{"compound": "wurtzite AlN", "system": "Ir substituting for Al (Ir_{Al}), charge -2, spin 1, about C3v symmetry, nucleus: Al with 4 N at 1.84 to 1.92 Å, 2.76 Å from the atom with the most spin, mean of 3 alike", "method": "HSE06", "remark": "the isotropic part lacks core polarization", "a_iso(²⁷Al) [MHz]": -1.02, "²⁷Al dipolar hyperfine coupling b (A∥ = a_iso + 2b) [MHz]": 0.60}
{"compound": "gaseous VO(OiPr)", "system": "name: isopropoxooxovanadium", "method": "binary-encounter-Bethe (BEB) theory on G0W0 levels//ωB97X-D3(BJ)", "remark": "not checked against measurements", "maximum total electron ionization cross section σ_max [Å²]": 16.5, "electron energy at the ionization cross section maximum [eV]": 82}
{"compound": "layered hexagonal ZnO alloyed with Na and Y (16.7% and 16.7% of the cation sublattice, respectively), flat layers imposed", "system": "fully relaxed, single Zn₃₂Na₈Y₈O₄₈ SQS", "method": "r2SCAN+rVV10", "effective coordination number of zinc": 4.1, "mean bond length of zinc atoms [Å]": 2.024, "effective coordination number of sodium": 4.7, "mean bond length of sodium atoms [Å]": 2.272, "effective coordination number of yttrium": 5.0, "mean bond length of yttrium atoms [Å]": 2.205}
{"compound": "Si(100)-(2×1) with every dimer capped by one NH₂ and one H, the NH₂ groups aligned on one side of the row", "system": "C atom (in CHF2; bonded to H and 2 F, and to N of the surface) of reacted CF2 (turned into CHF2 (with H from the slab, on N)), coverage 0.85 × 10¹⁴ cm⁻²", "method": "HSE06 ΔSCF on r2SCAN+rVV10 geometries", "remark": "not checked against measurements; other products may be lower; less sure, as electrons probably drifted into a level that the hole pulls down", "XPS chemical shift of C 1s vs. C bonded to 2 F in CF₂(g) [eV]": -3.84}
{"compound": "Mg impurity at the hcp Ru (11-21)[1-100] symmetric tilt GB", "system": "Ru-site substitution, solute areal density 4.77 nm⁻²", "method": "r2SCAN + Landauer transport", "remark": "this method missed its lab check on pure metals' clean boundaries; the solute changed the boundary's structure; may not be converged", "excess specific resistance relative to the clean boundary [fΩ m²]": 0.262, "RA [fΩ m²]": 0.658, "mean electron reflectance [%]": 50.9, "areal Landauer conductance [×10¹⁵ S/m²]": 0.7727}
{"compound": "interstitial O near the interface of Hf₀.₅Zr₀.₅O₂/SiO₂ on Si(001)", "system": "1.9 Å into the amorphous Hf0.5Zr0.5O2 from interface 3, the second interface of SiO2 with Hf0.5Zr0.5O2, bonded to 1 Hf + 1 O + 1 Zr at charge 0, bonded to 1 Hf + 1 Zr at charge -2, Fermi level at the VBM of Si, against O2 molecules", "method": "HISS", "remark": "one site in one model; not converged with the cell's size; not checked against measurements", "defect formation energy in charge state 0 [eV]": 0.73}
{"compound": "gaseous AsH(OH)", "system": "name: hydrido(hydroxo)arsenic", "method": "binary-encounter-Bethe (BEB) theory on G0W0 levels//ωB97X-D3(BJ)", "remark": "not checked against measurements", "total electron impact ionisation cross-section at 70 eV [Å²]": 6.40, "total electron impact ionisation cross-section at 100 eV [Å²]": 6.15, "total electron impact ionisation cross-section at 200 eV [Å²]": 4.81, "total electron impact ionisation cross-section at 500 eV [Å²]": 2.80, "total electron impact ionisation cross-section at 1000 eV [Å²]": 1.69}
{"compound": "surface dissociation step H₂(ad) → 2 H(ad) on rhodium(100)", "method": "RPBE//rev-vdW-DF2", "remark": "it probably has a faster way to split; no saddle was found on the path; the top lies below the separated reactants or products", "peak energy of the proposed reaction pathway with respect to the adsorbed reactant [eV]": -0.05, "E_max of the proposed path vs. gas-phase reactant [eV]": 0.00}
{"compound": "decomposition of surface-bound Ir(CH₂CHCH₂)(CO)₃ to surface-bound Ir(CH₂CHCH)(CO)₃ and H on Ir(111) with 5.6 coadsorbed NH per nm²", "system": "1.61 nm² surface supercell", "method": "harmonic transition-state theory on r2SCAN+rVV10//rev-vdW-DF2", "remark": "the same calculation in rev-vdW-DF2 missed its lab check on clean surfaces' barriers; a bond is so stretched that an adsorbate may be little more than its pieces; a ligand is bound by another atom than usual; the layer rearranges into a higher form than its reference, and a lower one may exist; an adsorbed state may be short-lived; the layer has a lower arrangement that the search missed; the barrier may be far too high, as the path may not begin at the reactant's lowest pose; the search may have missed a lower arrangement of the layer; may be too fast, as any rise to the separated fragments isn't counted", "log10 of the forward rate constant in s⁻¹ at 200 °C": 6.7, "log10 of the forward rate constant in s⁻¹ at 300 °C": 7.9, "log10 of the forward rate constant in s⁻¹ at 400 °C": 8.7}
{"compound": "H diffusion along the Σ5 (001) twist grain boundary in bcc Mo", "method": "r²SCAN", "remark": "this method missed its lab check", "Ea along [310], with any defect formation energy included [eV]": 0.37, "Ea along [-130], with any defect formation energy included [eV]": 0.37, "activation energy difference relative to bulk diffusion, along the easiest direction [eV]": 0.20, "minimum Qgb plus segregation energy, relative to lattice diffusion [eV]": -0.71}
{"compound": "otherwise clean GaAs(110) surface", "system": "reaction AsH3(g) + CH3* → AsH2* + CH4(g) (exchange with a surface group; the molecule's H atom bonds to the surface group's C atom, and the rest of the molecule stays on the surface) at a surface Ga atom, H on an adjacent As, 1.35 nm² surface cell", "method": "r2SCAN+rVV10", "transition-state Bader charge of the reacting C atom [e]": -0.46, "transition-state Bader charge of the reacting As atom [e]": 0.31, "transition-state Bader charge of the reacting H atom [e]": 0.18}
{"compound": "Sc₂O₃ with an amorphous structure", "system": "one H2 molecule, at one cell's bottleneck, in a ring of 4 Sc and 4 O atoms, centred 1.6 Å from the nearest atom of the undisturbed glass, closest contact H to O 1.69 Å", "method": "rev-vdW-DF2 on r2SCAN+rVV10 geometries", "remark": "not checked against measurements; a learned potential made the glass; for the intact gas, which may also react with the glass; the top is approximate, as no saddle converged", "bottleneck energy of the easiest permeation path through the glass, relative to the permeant in vacuum [eV]": 1.52, "percolation barrier for diffusion through the glass, measured from the deepest site [eV]": 1.02}
{"compound": "a-SiO_x with x = 1.5 (simulation cell: Si₄₄O₆₆)", "system": "reaction Si-O + NH3 → Si-NH2 + H-O of one molecule with one Si-O bond, lowest obtained in a survey of bonds of the same type", "method": "PBE0-D3(BJ) on r2SCAN+rVV10 geometries", "remark": "the same calculation in r2SCAN+rVV10 missed its lab check on reaction energies; the glass is a bond-switching model", "product-state energy with the free molecule plus empty glass as the zero of energy (negative = more stable) [eV]": 0.02}
{"compound": "ZnF₂ (110) with one ZnF₂ unit added", "system": "ligand transfer F* + AlCl(CH3)2 → CH3* + AlFCl(CH3), which hands CH3 to the added Zn atom (originally bonded to 5 F), surface unit cell of 1.65 nm²", "method": "HSE06-D3(BJ)//r2SCAN+rVV10", "remark": "not checked against measurements; a surface atom is also pulled from its site", "net reaction energy including product desorption, relative to the separated reactants [eV]": -0.78, "final-state energy before desorption, relative to the separated reactants [eV]": -2.75, "desorption energy of the product molecule [eV]": 1.97}
{"compound": "a-InZnO (In:Zn = 2:1)", "system": "O atom (bonded to 3 In and 1 Zn; 3.59 Å from the defect) at interstitial H (charge +1; as a hydroxyl; nearest metals Zn at 2.4 Å, Zn at 2.5 Å, In at 2.6 Å, Zn at 2.6 Å and Zn at 3.0 Å)", "method": "r²SCAN", "remark": "not checked against measurements; a learned potential made the glass; without the cell's charged background, about 0.2 eV higher per unit of positive charge; with the core hole its sign may differ", "initial-state O 1s core-level binding energy shift relative to the O average in the defect-free film [eV]": 0.23, "O 1s BE shift (initial state only, same atom, defective minus pristine) [eV]": 0.05}
{"compound": "N substituting for O near the a-Al₂O₃/a-InGaZnO₄ interface", "system": "6.6 Å into the amorphous InGaZnO4 from interface 2, at a site bonded to 2 Ga + 1 In + 1 Zn, Fermi level at the VBM of amorphous InGaZnO4, against N2 molecules and O2 molecules", "method": "r²SCAN", "remark": "one site in one model; includes a wider rearrangement of the stack; not converged with the cell's size; an unsure charge correction; its depth differs with its charge; not checked against measurements", "defect formation energy in charge state +2 [eV]": 2.84}
{"compound": "Cl-transfer step from adsorbed Zn(C₂H₅)Cl to the Co(0001) surface, Zn(C₂H₅)Cl* → Zn(C₂H₅)* + Cl*", "method": "rev-vdW-DF2", "remark": "this method missed its lab check; no saddle, as the path falls straight to the products; a reactant or product has no intact minimum", "E_max of the proposed path vs. gas-phase reactant [eV]": -1.06}
{"compound": "gas-phase dissociation Ta(NtBu)(NH2) → Ta(NH2) + NtBu", "method": "CCSD(T)//ωB97X-D3(BJ)", "remark": "not checked against measurements; spin-contaminated", "bond dissociation energy (BDE) at 0 K [eV]": 6.11}
{"compound": "monoclinic Ga₂O₃", "system": "O–In defect pair (Oᵢ–In_{Ga}), ground-state structure at each charge state q", "method": "HSE06", "remark": "the pair may not be bound; it may have changed its form; not checked against measurements", "(0/-2) charge transition level above the VBM at -2% biaxial strain in the (001) plane [eV]": 3.040}
{"compound": "OH on Te's site in free-standing monolayer GaTe", "method": "rev-vdW-DF2", "remark": "a lower bound, as the guest's own compounds aren't counted; not checked against measurements", "neutral formation energy, Ga-rich, with O from O₂ gas and H from H₂ gas [eV]": -1.63, "neutral formation energy, Te-rich, with O from O₂ gas and H from H₂ gas [eV]": -1.05}
{"compound": "N on O's site with added H near the interface of amorphous HfO2 on amorphous InGa3Zn2O8", "system": "2.3 Å into the amorphous InGa3Zn2O8 from interface 1", "method": "HSE06", "remark": "one site in one model; includes a wider rearrangement of the stack; its depth differs with its charge; the passivant doesn't stay bonded at the defect; not checked against measurements", "E_bind of H (isolated-atom reference, positive = stable against loss of the atom), same charge +5 with and without the atom [eV]": 4.30, "E_bind of H (isolated-atom reference, positive = stable against loss of the atom), same charge +4 with and without the atom [eV]": 2.97, "H binding energy with EF at the valence band edge of a-InGa₃Zn₂O₈ (free-atom reference, positive = bound) [eV]": 5.19, "binding energy with respect to atomic H (positive = exothermic binding) at EF = EV + Eg/2 of amorphous InGa₃Zn₂O₈ [eV]": 3.87}
{"compound": "β-Ga₂O₃:V (C2/m) with [V] = 1.6×10²¹ cm⁻³ (4.17% of the Ga sites)", "system": "neutral dopant in a periodic supercell, site coordinated by 6 O, undoped r2SCAN lattice parameters, Cs site symmetry, without SOC", "method": "LAK on r2SCAN geometries", "remark": "not checked against measurements", "mag. moment/dopant [μB]": 2, "atom-resolved magnetic moment M(V) [μB]": 1.85, "magnetic moment on the nearest neighbors of V [μB]": -0.02}
{"compound": "gaseous butanal", "system": "C atom (bonded to 2 H and 2 C; C-C 1.50 to 1.52 Å), isolated molecule", "method": "all-electron r2SCAN ΔSCF on r2SCAN+rVV10 geometries", "XPS chemical shift of C 1s vs. C bonded to 4 H in CH₄(g) [eV]": 0.29}
{"compound": "amorphous In-Ga-Zn oxide (In:Ga:Zn = 3:2:1)", "system": "O atom (bonded to 2 In and 2 Ga; 3.69 Å from the defect) at interstitial H (charge -1; as H on metal; nearest metals In at 1.8 Å, In at 1.9 Å, Ga at 2.9 Å, Ga at 3.0 Å and Ga at 3.1 Å)", "method": "r²SCAN", "remark": "such values missed their lab check; a learned potential made the glass; usually not the lowest form at this charge; includes a lasting rearrangement of the glass", "nuclear quadrupole coupling constant C_Q of ¹⁷O [MHz]": -2.74, "η (EFG)": 0.32}